Simulation summary

amorphous In-Ga-Zn oxide (In:Ga:Zn = 2:3:1), O atom (bonded to 3 Ga at 1.82 to 2.02 Å), defect-free, quenched sample 4; LAK on r2SCAN geometries (remark: such values missed their lab check; a learned potential made the glass); quadrupole coupling C_Q of ¹⁷O: 3.61 MHz
hexagonal La2O3 in P-3m1, pair made of silicon substituting for lanthanum and germanium substituting for lanthanum, charge -1, spin 1/2, about C1 symmetry, nucleus: O with 1 Ge at 1.95 Å and 3 La at 2.40 to 2.43 Å, 1.95 Å from the atom with the most spin; HSE06 (remark: this charge is never the stable one); isotropic ¹⁷O hyperfine coupling a: -3.84 MHz; axial ¹⁷O hyperfine coupling b (A∥ = a + 2b): -7.81 MHz; quadrupole coupling eQVzz/h of ¹⁷O: -3.10 MHz; field-gradient asymmetry η: 0.06; net spin on the atom (in its Voronoi cell): 0.059 electrons; net s spin on the atom (in its PAW sphere): 0.001 electrons
outward phosphorus transport at the (10-10)-oriented ruthenium surface, 1.4 P atoms/nm², from the most stable site 2.15–4.3 Å below the surface to the most stable surface site; r2SCAN+rVV10 on rescaled rev-vdW-DF2 geometries (remark: not checked against measurements; metastable, as a structure with a displaced host atom lies over 1 eV lower; the saddle leads to a state with a displaced host atom; not the effective barrier, as the route passes a lower minimum that would trap the atom); energy of the saddle point relative to the starting site (without zero-point energy): 0.01 eV
TiN in Fm-3m, interstitial beryllium atom; optB86b-vdW on r2SCAN geometries (remark: not checked against measurements); solution energy (against bulk Be): 3.70 eV
gaseous IrMeCl2, name: dichloro(methyl)iridium; binary-encounter-Bethe (BEB) theory on G0W0 levels//ωB97X-D3(BJ) (remark: not checked against measurements); electron-impact ionization rate coefficient (Maxwellian electrons, kT = 2 eV): 4.7e-16 m³/s; electron-impact ionization rate coefficient (Maxwellian electrons, kT = 3 eV): 3.8e-15 m³/s; electron-impact ionization rate coefficient (Maxwellian electrons, kT = 5 eV): 2.4e-14 m³/s; electron-impact ionization rate coefficient (Maxwellian electrons, kT = 10 eV): 1.2e-13 m³/s
amorphous In-Ga-Zn-O (In:Ga:Zn = 3:2:1), In atom (bonded to 5 O; 3.85 Å from the defect) at an O vacancy (charge 0; the missing O was bonded to 2 In, 1 Ga and 1 Zn; nearest metals Ga at 1.5 Å, In at 2.1 Å, In at 2.6 Å, Zn at 2.9 Å and Zn at 3.0 Å); HSE06 on r2SCAN geometries (remark: such values missed their lab check, which had only other elements; a learned potential made the glass); quadrupole coupling C_Q of ¹¹⁵In: 201 MHz
interstitial H near the interface of HfO2 on GaAs(110), 5.4 Å into the amorphous HfO2 from interface 1, the upper (110) face of GaAs against HfO2, bonded to 1 O at charge +1, bonded to 2 Hf at charge -1; HSE06 (remark: one site in one model; this method missed its lab check); transition level above valence band of GaAs (+1/-1): 0.14 eV; transition level below conduction band of GaAs (+1/-1): 1.11 eV; transition level above valence band of amorphous HfO2 (+1/-1): 3.55 eV; transition level below conduction band of amorphous HfO2 (+1/-1): 2.01 eV
β-Ga2O3 in C2/m, pair made of iron substituting for gallium and fluorine substituting for oxygen, charge +1, spin 5/2, on the O site with 3 Ga at a mean 1.91 Å and the Ga site with 6 O at a mean 2.00 Å, about C1 symmetry, nucleus: O with 2 Ga at 1.84 to 1.96 Å and 1 Fe at 1.93 Å, 1.93 Å from the atom with the most spin; r2SCAN on HSE06 geometries; quadrupole coupling eQVzz/h of ¹⁷O: 4.21 MHz; net spin on the atom (in its Voronoi cell): 0.169 electrons
amorphous Ga-Zn-O with Ga:Zn = 5:1, Ga atom (bonded to 5 O at 1.79 to 2.28 Å), pristine structure from quench run 5; r2SCAN with semicore states (remark: such values missed their lab check; a learned potential made the glass); quadrupole coupling C_Q of ⁷¹Ga: -20.4 MHz
a bilayer of GaSe-type Ga2SSe (S-Ga-Ga-Se from the bottom) on HfS2 in AbC AccA stacking, sites lettered from the bottom, anions in capitals, strained to a common lattice; rev-vdW-DF2 with spin-orbit coupling (remark: not checked against measurements); valence band maximum relative to the vacuum above (at Γ): -5.940 eV; share of the valence band maximum on layer 1 from the bottom: 0.00 %; share of the valence band maximum on layer 2 from the bottom: 100 %; conduction band minimum relative to the vacuum above (at M): -5.049 eV; share of the conduction band minimum on layer 1 from the bottom: 99 %; share of the conduction band minimum on layer 2 from the bottom: 1 %
Ti interstitial defect in hydrogenated amorphous silicon nitride with excess Si (SiN:H, 13 at.% H), net charge +1, mean of the cells; r²SCAN (remark: not checked against measurements; the glass is a bond-switching model); barrier to migrate 10 Å from its lowest site: 3.06 eV
wurtzite GaN in P63mc, Ge on Ga's site next to Mn on Ga's site, in its lowest form at each charge; HSE06 (remark: it may have changed its form; not checked against measurements); transition level above the valence band top at -2% biaxial strain in the (001) plane (+1/0): 1.268 eV
amorphous In-Ga-Zn-O (In:Ga:Zn = 10:1:1), O atom (bonded to 4 In; 3.91 Å from the defect) at an O vacancy (charge +2; the missing O was bonded to 2 In and 1 Zn; nearest metals Zn at 1.7 Å, In at 2.5 Å, In at 2.6 Å, In at 3.4 Å and In at 3.5 Å); HSE06 on r2SCAN geometries (remark: such values missed their lab check; a learned potential made the glass; the sign means little, as η is near 1); quadrupole coupling C_Q of ¹⁷O: 2.38 MHz
zinc-blende AlAs in F-43m, Te on As's site next to a vacancy of Al, in its lowest form at each charge; HSE06 (remark: the spin is unsure; not checked against measurements); transition level above the valence band top at a hydrostatic volume change of -1.5% (0/-1): 0.720 eV; transition level above the valence band top at a hydrostatic volume change of +1.5% (0/-1): 0.763 eV; transition level above the valence band top at +2% biaxial strain in the (001) plane in the most favourable orientation (0/-1): 0.672 eV; transition level above the valence band top at -1% strain under uniaxial stress along [110] in the most favourable orientation (0/-1): 0.670 eV; transition level above the valence band top at +1% strain under uniaxial stress along [110] in the most favourable orientation (0/-1): 0.720 eV
beta-Si3N4, pair made of an interstitial hydrogen atom and a nitrogen-site vacancy, at the N site with 3 Si neighbors (average distance 1.73 Å), spin moment 0 μB in the 0 charge state and 1 μB in the -1 charge state, with the -1 charge state in a metastable structure; r2SCAN + one-dimensional multiphonon theory with HSE06 coupling (remark: one charge is never the lowest (negative U); from an extrapolated curve; such values missed their lab check badly, and real capture can be far faster); direct multiphonon capture cross-section at 300 K (electron capture at charge 0): 5.6e-16 cm²
a C vacancy near the interface of SiO2 on 4H-SiC(1-100), 0.2 Å into the 4H-SiC from interface 2, at a site bonded to 1 O + 3 Si; HSE06 (remark: one site in one model; one charge is only metastable; the defect moves or rebonds away from this site; includes a wider rearrangement of the stack; this method missed its lab check); transition level above valence band of amorphous SiO2 (0/-2): 6.34 eV; transition level below conduction band of amorphous SiO2 (0/-2): 1.13 eV; transition level above valence band of 4H-SiC (-1/-2): 3.63 eV; transition level below conduction band of 4H-SiC (-1/-2): -0.49 eV; transition level above valence band of amorphous SiO2 (-1/-2): 6.12 eV; transition level below conduction band of amorphous SiO2 (-1/-2): 1.35 eV